Calculations on Ga2Ti2O7 [P2/m] with r²SCAN yield a formation energy of -2.8 eV per atom. With r²SCAN, we obtain for tetragonal Bi1 Cu2 Sc5 [#123] a formation energy of -0.3 eV per atom. With r2SCAN+U, we obtain for tetragonal Ca1 Cu2 O4 [#88] a formation energy of -1.5 eV per atom. Calculations on ZnAl2O4 spinel with r²SCAN yield a formation energy of -2.9 eV per atom. In the lab, it shows a formation enthalpy of -493.6 kcal/mol (gahnite, 298 K). With r²SCAN, we obtain for MgTa4N3 [P63/mmc] a formation energy of -1.0 eV per atom. With r²SCAN, we obtain for Pt4InSn [Pmc21] a formation energy of -0.4 eV per atom. With r²SCAN, we obtain for rhombohedral Al7 Nd3 Pt2 [#166] a formation energy of -0.8 eV per atom. With r²SCAN, we obtain for CsK3Ge9 [I4mm] a formation energy of -0.2 eV per atom. With r²SCAN, we obtain for hexagonal Si1 Ta2 [#189] a formation energy of -0.5 eV per atom. In the lab, Si1 Ta2 (I4/mcm) shows a formation enthalpy of -30 kcal/mol (298 K). With r²SCAN, we obtain for cubic Fe4 Sb4 Ta3 Ti1 [#215] a formation energy of -0.2 eV per atom. With r²SCAN, we obtain for monoclinic Bi1 Hf2 In1 O8 [#3] a formation energy of -2.5 eV per atom. With r²SCAN, we obtain for cubic Co1 Re4 V3 [#229] a formation energy of -0.2 eV per atom. With r²SCAN, we obtain for Ta3C2 [Fddd] a formation energy of -0.7 eV per atom. Calculations on Mo2Ni3P [R-3m] with r²SCAN yield a formation energy of -0.3 eV per atom. Calculations on orthorhombic N3 Sn1 Ti6 [#36] with r²SCAN yield a formation energy of -1.3 eV per atom. Calculations on trigonal Lu1 Nb2 O8 Rb3 [#164] with r²SCAN yield a formation energy of -2.8 eV per atom. With r²SCAN, we obtain for Sc3SnN [Pm-3m] a formation energy of -1.3 eV per atom. With r²SCAN, we obtain for monoclinic Ga2 O6 Ti7 [#12] a formation energy of -2.4 eV per atom. With r²SCAN, we obtain for cubic Al1 Hf6 Zn1 [#225] a formation energy of -0.2 eV per atom. With r²SCAN, we obtain for rhombohedral La3 O12 Ti4 [#155] a formation energy of -3.6 eV per atom. Calculations on chalcopyrite CuBS2 with r²SCAN yield a formation energy of -0.4 eV per atom. With r²SCAN, we obtain for Co3CuSi8 [Pm-3m] a formation energy of -0.3 eV per atom. Calculations on tetragonal Co1 Re1 V2 [#131] with r²SCAN yield a formation energy of -0.1 eV per atom. Calculations on trigonal C1 O1 Ta4 [#164] with r²SCAN yield a formation energy of -0.9 eV per atom. With vdW-DF-cx, we obtain for trigonal Mg2 N1 Sc2 [#164] a formation energy of -0.9 eV per atom. Calculations on tetragonal Ga4 N1 Ti8 [#127] with r²SCAN yield a formation energy of -0.7 eV per atom. Calculations on hexagonal B2 Ni3 Ta4 [#189] with r²SCAN yield a formation energy of -0.1 eV per atom. Calculations on tetragonal Bi2 O9 Re2 [#139] with r²SCAN yield a formation energy of -1.6 eV per atom. Calculations on hexagonal Be1 Cs1 P1 [#194] with r²SCAN yield a formation energy of -0.5 eV per atom. With r²SCAN, we obtain for tetragonal Hf2 Os1 Zn1 [#123] a formation energy of -0.5 eV per atom. Calculations on tetragonal Ir2 Mg2 Ta1 [#139] with r²SCAN yield a formation energy of -0.5 eV per atom. With r2SCAN+rVV10, we obtain for tetragonal Cd6 O1 S5 [#115] a formation energy of -0.8 eV per atom.